DFT results

At the r2SCAN+U level, triclinic Mn$_{5}$V(PO$_{4}$)$_{6}$ (P1, #1) shows an E$_{form}$ of -2.35 eV/atom. At the r2SCAN+rVV10 level, C4H6Cl4N2Zr (P21/c) shows an E$_{form}$ of -0.69 eV/atom. According to r2SCAN, tetragonal Zr$_{2}$Ni$_{2}$Au (P4/mbm, #127) has an E$_{form}$ of -0.57 eV/atom. At the r2SCAN+rVV10 level, tetragonal KPdAsS$_{4}$ (I4/mcm, #140) shows an E$_{form}$ of -0.57 eV/atom. At the r2SCAN level, monoclinic TlPaSiO$_{5}$ (C2/c, #15) shows an E$_{form}$ of -2.93 eV/atom. At the r2SCAN+rVV10 level, trigonal Ra$_{2}$NH (P$\bar{3}$m1, #164) shows an E$_{form}$ of -0.55 eV/atom. At the r2SCAN+U level, rhombohedral MnIO$_{2}$ (R$\bar{3}$m, #166) shows an E$_{form}$ of -1.06 eV/atom. According to r2SCAN+rVV10, monoclinic InGa$_{2}$Te$_{3}$ (C2/m, #12) has an E$_{form}$ of -0.41 eV/atom. According to r2SCAN, monoclinic Na$_{2}$ErYS$_{4}$ (P2/m, #10) has an E$_{form}$ of -2.15 eV/atom. At the r2SCAN level, tetragonal Hf$_{2}$Ni$_{2}$GaBi (I$\bar{4}$2d, #122) shows an E$_{form}$ of -0.54 eV/atom. According to r2SCAN+U, tetragonal Cs$_{2}$UOBr$_{5}$ (I4mm, #107) has an E$_{form}$ of -2.06 eV/atom. According to r2SCAN, monoclinic Cu$_{3}$Te$_{4}$ (C2/m, #12) has an E$_{form}$ of -0.01 eV/atom.